DFT results

RPBE//r2SCAN+rVV10 run on amorphous SiO₂ slab carrying 4.1 F atoms per nm² of surface, etch step (*O)3SiF + HF(g) + HF(g) → (*O)2SiF2 + *OH + HF(g) (HF breaking the Si-O back bond, with a second HF as the proton's relay), at the Si atom initially bonded to one F (1.56 Å) and three O (1.61, 1.62, 1.64 Å), 1.64 Å bond cleaved, 1.45 nm² surface cell (remark: not checked against measurements; one patch of a glass that a learned potential made; one site of one small amorphous model; the surface is metastable, as it has a lower form) finished: co-adsorption energy of both molecules before reaction (negative if bound) = 0.07 eV, reaction energy (from the separated reactants to the separated products) = -1.25 eV, reaction energy (from the separated reactants to the separated products, at the best site found) = -1.31 eV, reaction energy (from the separated reactants to the adsorbed products, before desorption) = -1.30 eV, desorption energy of the gaseous product = 0.05 eV